Simulation summary

| Crystal | Space group | Method | Result |
|---|---|---|---|
| Al1 Cu1 Ge1 S4 | I-4, No. 82 | r2SCAN | electronic permittivity 6.53; ionic permittivity 2.23; refractive index 2.56; birefringence 0.096; reflectance below the gap 0.191; electronic polarisability 21.8 Å³ per formula unit |
| CuGaF6 | R-3 | HSE06 | electronic permittivity 2.93; refractive index 1.71; birefringence 0.040; reflectance below the gap 0.069; electronic polarisability 8.31 Å³ per formula unit |
| barium gadolinium scandium oxide BaGd2Sc2O7 | P4_2/mnm, No. 136 | r²SCAN and HSE06 | electronic permittivity 4.08; ionic permittivity 17.4; refractive index 2.02; birefringence 0.004; reflectance below the gap 0.114; electronic polarisability 20.1 Å³ per formula unit |
| Ba4 Cr2 Mo1 O12 W1 | R-3m, No. 166 | HSE06 | electronic permittivity 5.46; refractive index 2.34; birefringence 0.001; reflectance below the gap 0.161; electronic polarisability 37.1 Å³ per formula unit |